According to HSE06, Tc on Zr's site in monoclinic ZrO2 (P21/c) (charge 0, spin 3/2, about C1 symmetry, nucleus: Zr with 7 O at 2.06 to 2.29 Å, 3.36 Å from the atom with the most spin) (remark: hardly checked against measurements for such a metal; the isotropic part is numerically unsure by about 3 MHz; the isotropic part lacks core polarization) has a principal ⁹¹Zr hyperfine value (smallest in size) of -3.75 MHz, a principal ⁹¹Zr hyperfine value (middle in size) of -4.26 MHz and a principal ⁹¹Zr hyperfine value (largest in size) of -5.44 MHz.